Simulation summary

Q: What does r²SCAN+rVV10 give for Sb<sub>2</sub>Se<sub>5</sub>Sn (P1)?
A: The hole mass (at 8° from c) is 0.47 m_e, the hole mass (at 8° from a) is 2.8 m_e and the hole mass (at 4° from the normal to the ac plane) is 9.8 m_e.

Task: estimate the r²SCAN+rVV10 result for Ba3Se4I2 (C2/c).
Answer: hole mass (at 15° from the normal to the ab plane) 0.56 m_e, hole mass (at 15° from a) 2.3 m_e and hole mass (along b) 3.6 m_e

Q: What does r²SCAN+rVV10 give for C<sub>9</sub>H<sub>6</sub>N<sub>6</sub> (P-1)?
A: The hole mass (at 11° from the normal to the ac plane) is 0.99 m_e, the hole mass (at 21° from [101]) is 2.5 m_e and the hole mass (at 7° from [10−1]) is 5.6 m_e.

Q: What does r²SCAN+U give for LiBiCoF6 (P-31c)?
A: The hole mass (in the ab plane) is 18 m_e and the hole mass (along c) is 8.9 m_e.

Q: What does DFT-r2SCAN give for BrCa<sub>2</sub>ClH<sub>2</sub>O<sub>2</sub> (P3m1)?
A: The hole mass (in the ab plane) is 1.4 m_e.

Task: estimate the r²SCAN+rVV10 result for Ba2AlSbTe5 (Pnma).
Answer: hole mass (along b) 0.86 m_e, hole mass (along a) 3.8 m_e and hole mass (along c) 5.7 m_e

Task: estimate the DFT-r2SCAN result for Lu<sub>4</sub>O<sub>26</sub>S<sub>4</sub>Te<sub>4</sub> (P-1).
Answer: hole mass (at 5° from the normal to the ab plane) 4.9 m_e, hole mass (at 8° from the normal to the bc plane) 9.2 m_e and hole mass (at 8° from b) 22 m_e

Q: What does r²SCAN+rVV10 give for C20H6F10N2 (P-1)?
A: The hole mass (at 24° from [110]) is 2.0 m_e and the hole mass (at 5° from c) is 14 m_e.

Task: estimate the r²SCAN+U result for Ac<sub>2</sub>MgO<sub>6</sub>V (R-3).
Answer: hole mass (in the ab plane) 17 m_e and hole mass (along c) 18 m_e

Q: What does r²SCAN+rVV10 give for C9H10ClNO (P-1)?
A: The hole mass (at 9° from a) is 2.5 m_e, the hole mass (at 16° from c) is 8.9 m_e and the hole mass (at 6° from the normal to the ac plane) is 42 m_e.

Task: estimate the DFT-r2SCAN result for ordered ZnSn<sub>0.5</sub>Si<sub>0.5</sub>N<sub>2</sub> (I-4).
Answer: hole mass (in the ab plane) 1.2 m_e and hole mass (along c) 1.8 m_e

Q: What does DFT-r2SCAN give for LiAg2VS4 (I-42m)?
A: The hole mass (in the ab plane) is 1.2 m_e and the hole mass (along c) is 47 m_e.